crystal & system & method & remark & quadrupole coupling C_Q of ⁷¹Ga [MHz] \\
\hline
low-density amorphous InGaZnO4 (5.24 g/cm³) & Ga atom (bonded to 4 O at 1.83 to 1.89 Å) (the higher in coupling of 2 such), sample 4, generated by quenching, no defect introduced & r2SCAN with semicore states & such values missed their lab check; a learned potential made the glass & 16.6 \\